Calculated properties

We ran PBEsol on Ag/Pt(111) (single adatom, 3% biaxial tensile strain) and found that its distance to the closest Pt atom at the transition state for the easiest surface hop is 2.62 Å, its Δz from the clean surface's topmost atom, at the saddle point of the hop with the lowest activation energy is 2.07 Å, its Bader charge at the transition state of the lowest-barrier hop is 0.26 e and its absolute value of the Hirshfeld-projected spin moment on the adatom, easiest-hop TS is 0.00 μ_B.